DFT results

| crystal | space group | method | net spin moment [μ_B/atom] |
|---|---|---|---|
| tetragonal Au3 Bi1 Ca4 | I4/mmm, #139 | r²SCAN+rVV10 | 0.00 |